Calculated properties

With a calculation of effective masses (r²SCAN on HSE06's structure, without spin-orbit coupling), we obtain for double perovskite caesium silver antimony chloride a depth of the highest opposite-spin valence state below the valence band maximum of 0.00 eV and an average effective mass of the heavier carrier (r2SCAN) of 0.48 m_0. Calculations on BaLa2MgO5 (#71) with a calculation of effective masses (r²SCAN on HSE06's structure, without spin-orbit coupling) yield a depth of the highest opposite-spin valence state below the valence band maximum of 0.00 eV. With a calculation of effective masses (r²SCAN on HSE06's structure, without spin-orbit coupling), we obtain for Tl2HgSiS4 (I-42m) a depth of the highest opposite-spin valence state below the valence band maximum of 0.00 eV and an average effective mass of the heavier carrier (r2SCAN) of 1.42 m_0. Calculations on CuGa2Si2As5 (#1) with a calculation of effective masses (r²SCAN on HSE06's structure, without spin-orbit coupling) yield a depth of the highest opposite-spin valence state below the valence band maximum of 0.00 eV and an average effective mass of the heavier carrier (r2SCAN) of 0.35 m_0. Calculations on Ba2HfSnO6 (#123) with a calculation of effective masses (r²SCAN on HSE06's structure, without spin-orbit coupling) yield a depth of the highest opposite-spin valence state below the valence band maximum of 0.00 eV. Calculations on IrPS (#198) with a calculation of effective masses (r²SCAN on HSE06's structure, without spin-orbit coupling) yield a depth of the highest opposite-spin valence state below the valence band maximum of 0.00 eV. With a calculation of effective masses (r²SCAN on HSE06+D3's structure, without spin-orbit coupling), we obtain for ordered HfSe0.4S2.6 (#11) a depth of the highest opposite-spin valence state below the valence band maximum of 0.00 eV. With a calculation of effective masses (r²SCAN on HSE06's structure, without spin-orbit coupling), we obtain for Ba2LuAsO6 (#225) a depth of the highest opposite-spin valence state below the valence band maximum of 0.00 eV.